Q: What does HISS give for substitutional Pt on the Si site with added H near the Si4O5N2/Si(001) interface (depth in Si = 3.4 Å, relative to interface 1) (remark: one site in one model; shallow levels aren't counted)?
A: The charge state of lowest formation energy with EF at the silicon valence band edge is 1 e and the equilibrium charge state at EF = EC in Si is -1 e.

Q: What does HSE06 give for B_Si near the SiO2/Si(001) interface (depth in Si = 0.6 Å, relative to interface 1) (remark: one site in one model; shallow levels aren't counted)?
A: The charge state of lowest formation energy with EF at the silicon valence band edge is 0.00 e and the equilibrium charge state at EF = EC in Si is -1 e.

Task: estimate the r2SCAN result for V_Si near the Si2N2O/Si(001) interface (7.8 Å into Si from interface 1, 4-fold Si-coordinated site) (remark: one site in one model; shallow levels aren't counted; a nearby site is lower; a lower state of another sort isn't counted).
Answer: charge state of lowest formation energy with EF at the silicon valence band edge 0.00 e and equilibrium charge state at EF = EC in Si -1 e

Task: estimate the HSE06 result for a V_O–2H complex near the HfSiO4/Si(001) interface (depth 0.4 Å into a-HfSiO4 above interface 1, the upper Si(001) face) (remark: one site in one model; shallow levels aren't counted; the passivant doesn't stay bonded at the defect; its depth differs with its charge).
Answer: charge state of lowest formation energy with EF at the silicon valence band edge 2 e and equilibrium charge state at EF = EC in Si 0.00 e